Simulation summary

According to LAK on r²SCAN geometries, an O atom (bonded to 2 In and 2 Zn; 2.60 Å from the defect) at an O vacancy holding two H (charge 0; as two H on metals; the missing O was bonded to 4 In; nearest metals In at 2.1 Å, In at 2.3 Å, In at 2.4 Å, In at 2.8 Å and Zn at 3.7 Å) in amorphous oxide of In and Zn in the atomic ratio 2:1 (remark: such values missed their lab check; a learned potential made the glass) has an oxygen-17 quadrupolar coupling C_Q of 2.96 MHz.
At the r²SCAN+rVV10 level, the reaction Si-CH3 + H2S → Si-SH + CH4 of one molecule with one Si-CH3 bond in non-crystalline SiC hydrogenated to 42 at.% H (cell formula Si40C44H60) (at one 1.89 Å bond picked as typical, with the attacked Si bonded to 4 C, and the leaving C to 3 H and 1 Si at angles of 111°, 111° and 112° to the bond) (remark: barely checked against measurements; the glass is a bond-switching model; probably about 0.2 eV too low, to judge by coupled cluster on molecules) shows a barrier height ΔE‡ relative to the infinitely separated molecule and glass of 2.47 eV and a barrier to reaction from the molecule's energetically most favourable state beside the bond of 1.65 eV.
According to ωB97M-V//ωB97X-D3(BJ), the gas-phase dissociation Hf(NH2)(NMe2)2⁺ → Hf(NH2)(NMe2) + NMe2⁺ (rearranged) (remark: not checked against measurements) has an energy of dissociation at 0 K of 4.03 eV.
At the r²SCAN-D4/SMD//B3LYP-D4 level, OH⁻-induced rupture of the Ge–Ge bond in the model germanium cluster Ge(GeH3)2(OH)-GeH3 in water with N(CH3)4⁺ present (3 further explicit waters, etchant at 1 mol/L, its parts already together, direct path with no adduct) (remark: this method missed its lab check; no saddle was found, so a constrained structure stands in for it) shows a Gibbs free energy change from the isolated reactants to the first transition state, where the germanium–oxygen bond forms and the germanium–germanium bond breaks, at 25 °C of 74.1 kJ/mol.
At the DD-RSH-CAM level, La substituting for Ba (LaBa) in rhombohedral barium titanate (remark: a further charge may be stable; this method missed its lab check) shows a highest thermodynamically stable charge state of 1 e and a lowest stable charge state q of 0.00 e.
According to rev-vdW-DF2, *Mo(NH)(PF3)3 → *Mo(NH)(PF3)2 + *PF3 on β-Mo2N(001) (Mo/N-terminated) (remark: this method puts whole depositions too far uphill) has a ΔE of reaction with adsorbates at infinite separation of -0.05 eV.
According to r²SCAN, an O atom (bonded to 1 In and 2 Ga; 3.16 Å from the defect) at an O vacancy holding one H (charge -1; as H on metal; the missing O was bonded to 3 In and 1 Zn; nearest metals Zn at 1.7 Å, In at 1.9 Å, In at 2.0 Å, In at 2.4 Å and Ga at 3.7 Å) in amorphous In-Ga-Zn-O (In:Ga:Zn = 2:1:1) (remark: such values missed their lab check; a learned potential made the glass; it may ionize in a larger cell; metals trap two of the electrons, and in HSE06 such forms are almost never as stable as charge +1) has an oxygen-17 quadrupolar coupling C_Q of 4.53 MHz and an EFG asymmetry parameter η of 0.88.
At the r²SCAN with a full core hole level, an O atom (neighbours In at 2.15 Å (which has 5 O), In at 2.16 Å (6 O), In at 2.18 Å (6 O), In at 2.42 Å (5 O); 2.75 Å from the defect) at an O vacancy (charge 0; the missing O was bonded to 4 In; nearest metals In at 1.8 Å, In at 1.9 Å, In at 2.2 Å, In at 2.9 Å and In at 3.5 Å) in non-crystalline In2O3 (1 eV broadening, energy scale calibrated to ZnO's measured peak) (remark: not checked against measurements; a learned potential made the glass; it may ionize in a larger cell) shows an oxygen K-edge photoabsorption cross section at peak 1 of 3 of 0.99 Mb, a peak absorption cross section at the oxygen K edge (2nd peak out of 3) of 0.85 Mb and a photoabsorption cross-section σ at the 3rd of 3 O K-edge peaks of 0.34 Mb.
According to r²SCAN + harmonic transition-state theory, diffusion of interstitial S in titanium disilicide (TiSi2) (space group Fddd) (at rest S takes a site of Si and pushes that atom out, with a the shortest axis and c the longest, in the fastest direction, along [001]) (remark: not checked against measurements; the lowest interstitial has a host atom off its site, which may take a high barrier to reach; most of the impurity would be trapped at vacancies, so a measured diffusivity would be lower) has a log10 of the diffusion coefficient in m²/s at 800 °C of -12.7 and a base-10 logarithm of the Arrhenius prefactor for diffusion in m²/s at 400 °C of -6.9.
According to HISS + transition-state theory with r²SCAN prefactors, Cl on O's site in amorphous InGaZnO4 of low density (5.24 g/cm³) (mean over sites) (remark: a learned potential made the glass; not checked against measurements; only 4 of 8 sites gave a value; a lower hop is often missed; one hop doesn't show how mobile it is) has a log₁₀(k/s⁻¹) for the lowest-barrier Cl hop to another site, q = +1, 100 °C of -9.3, a log₁₀(k/s⁻¹) for the lowest-barrier Cl hop to another site, q = +1, 250 °C of -2.9 and a log₁₀(k/s⁻¹) for the lowest-barrier Cl hop to another site, q = +1, 400 °C of 0.6.
According to rev-vdW-DF2, an adlayer of dmap on Ni/Si-terminated NiSi(010) (axes b < a < c) (1.16 nm² cell, dmap: 1-dimethylamino-2-propoxide) (remark: not checked against measurements; a wider cell binds a lone adsorbate more strongly) has an adlayer energy of formation normalised per adsorbate, 0.9 adsorbates per nm², reference gases CH4, H2O, NH3 and H2 of 2.33 eV.
According to HSE06, the Si-Mg pair (SiN–MgSi) in beta-silicon nitride (on the N site with 3 Si neighbours at a mean 1.74 Å, net spin 0 μB at charge -1 and 1 μB at charge -2, in a metastable form at charge -1) (remark: such values missed their lab check) has a PL FWHM (0 K, hole capture, initial charge -2) of 0.48 eV.
At the r²SCAN+rVV10 level, a (111) superlattice composed of the perovskites BaTiO3 and BaSnO3 (3 and 1 cation planes in turn, stress-free) (remark: not checked against measurements) shows an E − 0.75 E(perovskite BaTiO3) − 0.25 E(perovskite BaSnO3) of 8.4 meV per formula unit.
At the HSE06 level, the C-Mg pair (C_i–Mg_Si) in 4H-silicon carbide (4H polytype, charge -1, spin 1/2, on the quasi-cubic site of Si, about Cs symmetry, nucleus: C with 1 C at 1.27 Å, 2 Si at 1.79 to 1.95 Å and 1 Mg at 2.22 Å, part of the defect and with the most spin, mean of 2 alike) shows a ¹³C Fermi contact term a of 86.2 MHz, a ¹³C anisotropic hyperfine parameter b (A∥ = a + 2b) of 28.0 MHz, a N↑ − N↓ in the atom's Voronoi cell of 0.283 electrons, a local s-channel spin population (PAW-sphere projection) of 0.015 electrons and a spin-up minus spin-down p occupation in the atom's PAW sphere of 0.139 electrons.
According to HSE06 on r²SCAN geometries, an O atom (bonded to 4 In; 3.62 Å from the defect) at interstitial H (charge +1; as a hydroxyl; nearest metals Ga at 2.4 Å, In at 2.6 Å, Ga at 2.9 Å, In at 2.9 Å and In at 3.1 Å) in amorphous oxide of In and Ga in the atomic ratio 2:1 (remark: such values missed their lab check; a learned potential made the glass) has an oxygen-17 quadrupolar coupling C_Q of -2.61 MHz.
At the HSE06 level, C substituting for Sb (CSb) in ordered AlSb0.75As0.25 (space group P-43m) (an ordered alloy) (remark: not checked against measurements) shows a highest thermodynamically stable charge state of 0.00 e and a lowest stable charge state q of -1 e.
At the harmonic transition-state theory on RPBE//rev-vdW-DF2 level, the reaction Pt(CH3)2(CO)2* → Pt(CH3)(CO)2* + CH3* on Si-terminated PtSi(011) (axes b < a < c) precovered with 3.8 N(CH3)2 per nm² (1.58 nm² cell) (remark: may be too fast, as any rise to the separated fragments isn't counted) shows a log10 of the unblocked reaction probability per gas-surface encounter at 300 °C (no blocking by the layer) of -23.9.
At the r²SCAN+rVV10 level, the reaction Si-N + H2S → Si-SH + H-N of one molecule with one Si-N bond in amorphous SiOCN containing 11 atomic percent hydrogen (modeled as Si40O40N18C10H14) (lowest found in a search over such bonds) (remark: barely checked against measurements; the glass is a bond-switching model; probably about 0.2 eV too low, to judge by coupled cluster on molecules; the attacked bond doesn't fully break) shows a barrier height ΔE‡ relative to the infinitely separated molecule and glass of 0.14 eV.
At the transition-state theory on r²SCAN+rVV10 level, one Ar atom in glassy TiSi2O6 (at one cell's bottleneck, in a ring of 1 Ti, 7 Si and 8 O atoms, centred 1.75 Å from the nearest atom of the undisturbed glass, closest contact Ar to O 2.66 Å) (remark: not checked against measurements; a learned potential made the glass; uncertain by an order of magnitude or more; a real film may be far more permeable) shows a decadic logarithm of the gas permeability coefficient in mol·m⁻¹·s⁻¹·Pa⁻¹ for that cell at infinite dilution and 25 °C of -34.9, a decadic logarithm of the gas permeability coefficient in mol·m⁻¹·s⁻¹·Pa⁻¹ for that cell at infinite dilution and 200 °C of -27.2, a decadic logarithm of the gas permeability coefficient in mol·m⁻¹·s⁻¹·Pa⁻¹ for that cell at infinite dilution and 400 °C of -23.4 and a decadic logarithm of the gas permeability coefficient in mol·m⁻¹·s⁻¹·Pa⁻¹ for that cell at infinite dilution and 900 °C of -19.4.
According to PBEsol ΔSCF on HSE06 geometries, an added O atom (bonded to 2 Si at 1.64 to 1.65 Å with an angle of 135°; 1.7 Å into the Si from the interface) at a regular Si-Si bond with added O (charge 0; 1.5 Å into the Si from the interface) in a stack of SiO2/Si(001) stack (structure 3) (remark: atoms' shifts narrowly missed their lab check; one small model of the interface; includes this model's interface dipole) has a core-level shift (CLS) of O 1s from its mean binding energy inside the pristine (defect-free) amorphous SiO2 of -1.20 eV, an initial-state term of the O 1s XPS chemical shift, measured from the mean peak position within the amorphous SiO2 layer of the model without the defect of 0.06 eV and an O 1s binding energy shift arising from final-state effects, relative to the average line inside the amorphous SiO2 in the absence of the defect of -1.26 eV.
According to r²SCAN on HSE06 geometries, the vacancy-S pair (VGa–SAs) in cubic gallium arsenide (charge -1, spin 1/2, about Cs symmetry, nucleus: As with 4 Ga at 2.45 to 2.47 Å, 4.16 Å from the atom with the most spin, mean of 2 alike) (remark: the isotropic part lacks core polarization; in a test radical the isotropic part was over 25% off the all-electron value) has a ⁷⁵As isotropic hyperfine coupling constant a_iso of 12.8 MHz and a ⁷⁵As anisotropic hyperfine constant b (A∥ = a + 2b) of 10.5 MHz.
At the rev-vdW-DF2 level, MoOBr3 adsorbed on Si-terminated Mo5Si3(110) shows a shortest Mo–Si bond length between adsorbate and surface of 2.44 Å, a nearest-neighbor distance from adsorbate Mo to surface Mo of 3.05 Å, a shortest Br–Mo bond length between adsorbate and surface of 2.60 Å, a shortest O–Si bond length between adsorbate and surface of 1.64 Å, a longest Mo–Br bond in the adsorbed species of 2.95 Å and an intra-adsorbate Mo–O bond length of 2.03 Å.
According to dielectric-dependent range-separated hybrid r²SCAN, La on Mo's site in free-standing monolayer 2H-MoTe2 (remark: a charge is only barely stable; such values missed their lab check) has a (+/0) thermodynamic transition level above the valence band edge of 0.07 eV, a (+/0) thermodynamic transition level below the conduction band edge of 1.83 eV and a Fermi-level position of the +1/0 charge-state transition, with the vacuum level as zero of -5.33 eV.
According to transition-state theory on RPBE with r²SCAN+rVV10's prefactor, the isolated Ru adatom on Au(111) at an A step (square microfacet) (remark: the same calculation in r2SCAN+rVV10 missed its lab check on barriers; the adatom is metastable, as it's lower once it enters or rearranges the surface) has a single-path rate of terrace migration by hopping at 25 °C of 1.7e+09 s⁻¹, a single-path rate of terrace migration by hopping at 100 °C of 7.2e+09 s⁻¹, a single-path rate of terrace migration by hopping at 250 °C of 3.8e+10 s⁻¹ and a single-path rate of terrace migration by hopping at 400 °C of 9.4e+10 s⁻¹.